## Ru(0001) without adsorbates, one impact of a neutral 50 eV Ar atom, normal incidence, aim line 1.49 Å off one topmost Ru and 1.54 Å off a second topmost Ru, 0 K
r²SCAN molecular dynamics results
remark: not checked against measurements; one trajectory, not a mean
number of target bonds broken and not re-formed: 0.00

## α-cristobalite SiO2(101) at 4.9 single silanols nm⁻² after addition of HCl (2.5 nm⁻²), one impact of a neutral 25 eV Ar atom, incident along the normal, aimed at a point 0.1 Å from the highest Si atom, on a line that passes 1.16 Å from H 0.5 Å above the top and 0.81 Å from O 0.1 Å below the top, slab at 0 K
r²SCAN molecular dynamics results
remark: not checked against measurements; a longer run might end differently; one trajectory, not a mean
number of the slab's bonds left broken between the atoms that remain, after relaxing: 0.00
bond formation count in the slab between the remaining atoms, after relaxing: 0.00

## clean Ge(100)-p(2×2) with buckled dimers, one impact of a neutral 15 eV Ar atom, normal-incidence trajectory aimed 0.1 Å off the centre of the widest gap between topmost atoms, 1.88 Å from Ge 1.6 Å below the top and 0.26 Å from Ge 3.0 Å below the top, slab at 0 K
r²SCAN molecular dynamics results
remark: not checked against measurements; one trajectory, not a mean
number of target bonds broken and not re-formed: 0.00

## free-standing single-layer hexagonal BN, one impact of a neutral 25 eV Ne atom, incident along the normal, aimed at a point 0.1 Å from the highest B atom, on a line that passes 0.10 Å from B at the top and 1.38 Å from N at the top, slab at 0 K
r²SCAN molecular dynamics results
remark: not checked against measurements; one trajectory, not a mean
number of target bonds broken and not re-formed: 0.00

## single-layer WS2, one impact of a neutral 50 eV Ar atom, normal incidence (polar angle 0°), impact parameter 0.1 Å to the highest atom (S), 0.10 Å to top S and 1.73 Å to W 1.6 Å below the top, slab temperature 0 K
PBEsol molecular dynamics results
remark: not checked against measurements; one trajectory, not a mean
number of the slab's bonds left broken between the atoms that remain, after relaxing: 0.00
bond formation count in the slab between the remaining atoms, after relaxing: 0.00